First-principles data

[LAK on r2SCAN geometries] glassy InGaZnO4, O atom (bonded to 1 Ga and 2 Zn; to 2 Ga and 1 Zn without the defect; 1.70 Å from the defect) at an O vacancy holding one H (charge +1; as H on metal; the missing O was bonded to 2 Ga and 2 Zn; nearest metals Zn at 1.7 Å, Ga at 1.7 Å, Ga at 2.3 Å, Zn at 2.6 Å and Zn at 3.6 Å) (remark: such values missed their lab check; a learned potential made the glass): ¹⁷O QCC (C_Q) = 3.68 MHz